Computed values

Within optB86b-vdW, a neutral Ni vacancy (6-fold site) in AgNi5Te8 (I-4m2) (28-atom cell, from the pure elements) (remark: doubtful: it includes the strain energy of another functional's geometry) is found to have an E_form of 1.2 eV.
Within EAM (force field), CoPd8 (I4/mmm, no. 139) is found to have an arithmetic mean of the Voigt and Reuss shear moduli of 55.83 GPa, a modulus of elasticity (Hill average) of 153.3 GPa, an elastic constant C11 of 291.2 GPa, an elastic constant C12 of 132.3 GPa, an elastic constant C13 of 179.5 GPa and an elastic constant C33 of 243.9 GPa.
A neutral zinc-on-germanium antisite defect (Zn_{Ge}) (3-fold site) in CaZnGe (P31m, no. 157) (27-atom supercell) was studied in DFT-r2SCAN, where its average outward relaxation of the first-neighbor shell around the defect equals -0.032 Å and its maximum displacement of a host atom from its unrelaxed position equals 0.062 Å.
Within DFT-HSE06, the (001) surface of Zr8CN2 (C2/m) (14.6 Å film) is found to have a calculated band gap E_g of 0.0 eV.
the ZrTa5Ru6 (001) surface (P2/m, no. 10) (13.6 Å thick film) was studied in DFT-r2SCAN, where its surface formation energy equals 2.3 J/m².
A neutral Sn vacancy (3-fold site) in Sn4Bi2P (R-3m) (28-atom cell, from the pure elements) was studied in DFT-r2SCAN (remark: doubtful), where its E_form equals 0.5 eV.
A nickel substitutional on copper (Ni_{Cu}) (site 2 of 2) in CuBiO2 (P-1, no. 2) (1/6 substitution) was studied in DFT-r2SCAN, where its lattice parameter a equals 3.596 Å, its length of lattice vector b equals 5.962 Å, its length of lattice vector c equals 6.805 Å, its mean distance between the dopant and its 2 nearest neighbours equals 1.767 Å and its change in average atomic volume equals -0.324 %.
Within DFT-PBEsol, the (100) surface of Zr2AuC (Cmcm) (4.9 Å film) is found to have a surface formation energy of 2.4 J/m².